DFT results

| compound | case | method | remark | E_ad (negative values indicate attraction to the surface) [eV] |
|---|---|---|---|---|
| Si(OEt)4 adsorbed on α-cristobalite SiO2(101) with 4.9 Si-CH3 per nm² | coverage 0.61 per nm², intact | RPBE-D3//r2SCAN+rVV10 | not checked against measurements | -0.65 |